DFT (r2SCAN) run on host-network oxygen near the interface of a-InGaZnO4 covered by a-SiO2 (model 2), 1.3 Å into the amorphous InGaZnO4 from interface 2, total charge +1, reaction: O-H → H on another O, sought towards the channel's middle (remark: one path at one site in one model; not checked against measurements) finished: activation energy of the forward reaction = 1.29 eV, reverse activation energy = 0.28 eV, energy of the final state relative to the initial state = 1.01 eV
HISS run on silicon dangling bond with two O back-bonds and one Si back-bond near the SiO2/Si(110) interface, 1.4 Å into the amorphous SiO2 from interface 1, total charge 0, reaction: Si-H → H in one of that atom's back bonds (remark: one path at one site in one model; the bonds that change differ from those named; a lower spin state wasn't relaxed; the same calculation in HSE06 missed its lab check) finished: activation energy of the forward reaction = 2.91 eV, reverse activation energy = 0.98 eV
RPBE run on interface-adjacent O vacancy for o-Hf0.5Zr0.5O2(100) on a-SiO2, 5.0 Å into the amorphous SiO2 from interface 1, total charge 0, reaction: Si-Si + H2O → Si-OH + H-Si (remark: one path at one site in one model; may include a change elsewhere in the stack; the start differs between HSE06 and r2SCAN; not checked against measurements) finished: activation energy of the forward reaction = 1.26 eV
DFT (r2SCAN) run on a Si dangling bond (backed by two N and one O) near the interface of Si2N2O on Si(001), 3.4 Å into the amorphous Si2N2O from interface 2, total charge 0, reaction: Si-H + HF → Si-F + H2 (remark: one path at one site in one model; the reactants have a lower arrangement; not checked against measurements) finished: activation energy of the forward reaction = 1.41 eV, energy of the final state relative to the initial state = -0.80 eV
r²SCAN+rVV10 run on silicon dangling bond back-bonded to three nitrogen atoms near the interface of Si3N4 on polar GaN faces, 5.1 Å into the amorphous Si3N4 from interface 2, the N face, (000-1), of GaN against Si3N4, total charge 0, reaction: Si• + NH3 → Si-NH2 + H (remark: one path at one site in one model; the bonds that change differ from those named; the released atom ends up bonded, not free; a carrier stays in the bands, so the reacting atoms have another charge; not checked against measurements) finished: activation energy of the forward reaction = 0.73 eV, reverse activation energy = 0.70 eV, energy of the final state relative to the initial state = 0.02 eV
hybrid DFT (HSE06) run on dangling bond of O3≡Si• type near the SiO2/Si0.75Ge0.25(110) interface (Si0.75Ge0.25 strained to Si), 4.3 Å into the amorphous SiO2 from interface 2, total charge 0, reaction: Si• + H2 → Si-H + H (remark: one path at one site in one model; the reactants have a lower arrangement; this method missed its lab check) finished: activation energy of the forward reaction = 0.22 eV
r²SCAN+rVV10 run on near-interface trivalent silicon (two Si back bonds, one O back bond), HfO2/SiO2 bilayer on Si(001), 0.5 Å into the Si from interface 4, the lower (001) face of Si against SiO2, total charge 0, reaction: Si-H + H2O → Si-OH + H2 (remark: one path at one site in one model; more than one step, with one saddle converged; not checked against measurements) finished: activation energy of the forward reaction = 2.43 eV
HISS run on near-interface oxygen vacancy in a-HfO2/a-In3GaZn2O8, 5.1 Å into the amorphous HfO2 from interface 1, total charge +1, reaction: H in the O vacancy → the vacancy + H on a nearby anion (remark: one path at one site in one model; may include a change elsewhere in the stack; not checked against measurements) finished: activation energy of the forward reaction = 2.86 eV
HISS run on a Ga dangling bond (backed by two As and one O) near the interface of Al2O3 on cation-terminated In0.5Ga0.5As(001), 0.5 Å into the In0.5Ga0.5As from interface 1, the upper cation-terminated (001) face of In0.5Ga0.5As against Al2O3, total charge +1, reaction: Ga-H + H in a bond of the channel → bare Ga + H2 (remark: one path at one site in one model; the bonds that change differ from those named; the reactants have a lower arrangement; not checked against measurements) finished: activation energy of the forward reaction = 0.98 eV
hybrid DFT (HSE06) run on near-interface oxygen vacancy in a-Al2O3/a-InGa3Zn2O8, 1.2 Å into the amorphous Al2O3 from interface 1, total charge 0, reaction: the O vacancy + H2 → 2 H on its cations (remark: one path at one site in one model; not checked against measurements) finished: activation energy of the forward reaction = 0.52 eV
hybrid DFT (HSE06) run on near-interface oxygen vacancy in a-HfO2/a-SiO2, 5.5 Å into the amorphous HfO2 from interface 1, total charge +2, reaction: H in the O vacancy + H on a nearby anion → the vacancy + H2 (remark: one path at one site in one model; not checked against measurements) finished: activation energy of the forward reaction = 1.05 eV
LC-ωPBE run on a C dangling bond (backed by three C, a C on a Si site of the top layer) near the interface of SiO2 on the polar faces of 4H-SiC (model 4), 0.9 Å into the 4H-SiC from interface 1, the Si face, (0001), of 4H-SiC against SiO2, total charge 0, reaction: C• + HF → C-F + H (remark: one path at one site in one model; not checked against measurements) finished: activation energy of the forward reaction = 2.82 eV, reverse activation energy = 1.25 eV, energy of the final state relative to the initial state = 1.57 eV